low-density a-InGaZnO<sub>4</sub> model with ρ = 4.75 g·cm⁻³, O atom (neighbours Ga at 1.81 Å (which has 3 O), Ga at 1.91 Å (4 O), In at 2.22 Å (5 O); 3.14 Å from the defect) at an O vacancy (charge +2; the missing O was bonded to 1 In and 1 Ga; nearest metals In at 2.4 Å, Ga at 2.5 Å, In at 3.0 Å, Ga at 3.3 Å and Zn at 3.3 Å); r2SCAN ΔSCF (remark: not checked against measurements; a learned potential made the glass; includes a lasting rearrangement of the glass; without the cell's charged background, about 0.2 eV higher per unit of positive charge); core-level O 1s binding-energy shift (relative to its element's mean in the defect-free film): 1.11 eV